- α-cristobalite SiO₂(101) with 4.9 single Si-OH groups per nm², reaction O-H* + SiMe3(NMe2) + MeNH2 → O-SiMe3* + HNMe2 + MeNH2 (first ligand exchange), surface supercell of 1.63 nm²: r2SCAN+rVV10 length of the new Si-O bond in the product 1.65 Å
- amorphous Al₂O₃ on an amorphous InGa₃Zn₂O₈ substrate, O atom (bonded to 1 H at 0.99 Å, 1 Al at 1.83 Å and 1 Ga at 1.96 Å; bonded to the added H; at the interface) at an O vacancy with added 2 H (charge +4; 0.7 Å into the amorphous InGa3Zn2O8 from the interface) in a stack: r2SCAN ΔSCF on HSE06 geometries (remark: atoms' shifts narrowly missed their lab check; one small model of the interface; includes a wider rearrangement of the stack; the passivant doesn't stay bonded at the defect) core-level O 1s binding-energy shift (relative to the same atom without the defect) 3.18 eV